First-principles data

crystal; space group; case; method; remark; result; experimental value
A15 V3Al; -; uniaxial strain ε = +0.75% along [110]; MACE-MPA-0 (machine-learned potential); -; "strain energy per atom 0.049 meV per atom; uniaxial tensile stress (negative in compression) 0.442 GPa"; -
Al1 Si1 Ti6; P-6m2, No. 187; -; DFT (PBEsol); without LO-TO splitting; ω_max(Γ) 332 cm-1; -
Br2 Ge1 I2 In2; C2/m, No. 12; -; DFT (PBEsol); -; electron effective mass 0.49 m_0; -
Li2 P1 Rb1 S4; I-42m, No. 121; -; PET-OMat-S (machine-learned potential); -; "Hill-averaged shear modulus G_H 14.18 GPa; polycrystalline Young's modulus (Hill) 36.37 GPa; C11 50.43 GPa; C12 27.99 GPa; C13 16.69 GPa; C33 35.24 GPa"; -
ordered AgIn0.75Ga0.25O2; P-3m1, No. 164; -; HSE06 hybrid DFT; -; computed minimum direct band gap 2.568 eV; -
LN-type ZnSnO3; -; uniaxial strain ε = +4.5% along [1-100]; DFT (PBEsol); -; "strain energy per atom 14.63 meV per atom; uniaxial tensile stress (negative in compression) 9.115 GPa"; -
C3 Ta2 V1 W1; R3m, No. 160; -; r2SCAN meta-GGA; -; "density 13.18 g cm⁻³; mean NN distance 2.134 Å; lattice parameter a 3.059 Å; unit-cell parameter c 29.51 Å; avg. NN distance at the W site (3 neighbors) 2.094 Å"; -
double perovskite NaLa2TaO6; -; sheared by +0.75% between the [010] and [100] axes; DFT (PBEsol); -; lowest q = 0 optical phonon frequency ν_opt (minus sign if imaginary) 58.59 cm-1; -
Ag1 Se1 Tl1; Pnma, No. 62; -2.4% isotropic strain within the (010) plane; DFT-LDA; -; computed minimum direct band gap 0.451 eV; -
Cd1 F6 La1 Rb1; P312, No. 149; -; r2SCAN+D3(BJ)-ATM; doubtful: it includes the strain energy of another functional's geometry; formation enthalpy -3.4 eV per atom; -
Ba1 La1 Sn2 Zn2; P-3m1, No. 164; -; PET-OMat-S (machine-learned potential); -; bulk modulus 42 GPa; -
B4PAsSb2; Amm2; -0.75% biaxial strain in the (010) plane; vdW-DF3-opt2; -; "strain energy per atom 1.693 meV per atom; average of the two in-plane principal stresses (tension taken as positive) -2.337 GPa"; -
Ga4 Sr1 Y1; I-4m2, No. 119; -; r2SCAN+SOC; -; computed bandgap 0.0 eV; -
Au2 Nb1; P6/mmm, No. 191; at 8 GPa; HSE06 hybrid DFT; -; "density of electronic states g(E) within roughly 0.2 eV on either side of the Fermi level 0.215 states/eV per atom; mean carrier speed at the Fermi energy 7.812 10⁵ m/s"; -
InAlGa2P4; Pmm2; -; r2SCAN meta-GGA; -; cell volume per atom 22 A^3/atom; -
CdTe; Cm; -; SCAN+rVV10; -; computed bandgap 0.9 eV; CdTe (cubic, F-43m): band gap = 1.44 eV (direct)
As1 O6 P1 Sn1; P312, No. 149; same cell size and shape as SnVAsO6; r2SCAN meta-GGA; without LO-TO splitting; ω_max(Γ) 843 cm-1; -
Hf1 S3 Se2 Te1 Ti2; Cm, No. 8; -; r2SCAN+D3(BJ); -; cell volume per atom 23 A^3/atom; -
Na2 Ni1 O4 Zn1; P2/m, No. 10; -; PET-MAD-S 1.6 (machine-learned potential); without LO-TO splitting; ω_max(Γ) 568 cm-1; -
Na2Rh; Fm-3m; -; optB88-vdW; without LO-TO splitting; ω_max(Γ) 198 cm-1; -
PdNiGa2; P4/mmm; -; DFT-LDA; -; "density of electronic states g(E) within roughly 0.2 eV on either side of the Fermi level 0.446 states/eV per atom; mean carrier speed at the Fermi energy 6.427 10⁵ m/s"; -
SrAs2; P21/m; -; r2SCAN meta-GGA; -; "density 5.048 g cm⁻³; mean NN distance 2.744 Å; lattice parameter a 4.652 Å; b lattice parameter 3.858 Å; unit-cell parameter c 8.805 Å; lattice angle β of the conventional cell 98.68 °"; -
Bi1 La2 Pb1 Zr2; Imma, No. 74; -; DFT (PBEsol); -; bulk modulus 68 GPa; -
Ag1 La1 Te1; P4/nmm, No. 129; -; PET-OMat-S (machine-learned potential); -; formation enthalpy -0.9 eV per atom; -